interstitial H in amorphous In-Sn-Zn oxide (In:Sn:Zn = 3:1:2), 145-atom sample no. 5 by r2SCAN (remark: a learned potential made the glass; not checked against measurements) -> mean ΔE over all O sites (reference: most stable form found), charge +1 0.88 eV, σ(E) across all O sites at charge +1 0.38 eV
interstitial H in amorphous In-Si oxide (In:Si = 14:1), 152-atom sample no. 2 by r2SCAN (remark: a learned potential made the glass; not checked against measurements) -> mean ΔE over all O sites (reference: most stable form found), charge +1 0.89 eV, σ(E) across all O sites at charge +1 0.40 eV